Computed values

When NdMnO3 (Pnma) (at 600 K) is calculated with r2SCAN+U, the heat-carrier mean free path (median) is 16 nm, the median heat-carrier speed is 2.9 km s⁻¹ and the median relaxation time τ of the heat carriers is 4.7 ps. When Y$_2$PSe (R$\bar{3}$m) is calculated with r²SCAN, the intraband plasma frequency Ω$_p$ is 4.6 eV, the root-mean-square Fermi velocity is 0.75 ×10⁶ m/s, the Allen–Dynes logarithmically averaged phonon energy is 19 meV, the ħω̄_2 is 22 meV, the electron-phonon coupling constant λ times mean square phonon energy is 140 meV² and the phonon energy at which the cumulative electron-phonon coupling λ(ω) reaches half its total is 18 meV. When ZnNi4O5 (Immm) (at 600 K) is calculated with r2SCAN+U, the 50% thermal conductivity accumulation frequency at 100 nm grain size is 114 cm-1 and the 90% thermal conductivity accumulation frequency at 100 nm grain size is 279 cm-1. When Pb4Zr3TiO12 (P1) is calculated with r²SCAN, the cell volume per atom is 14 Å³ per atom.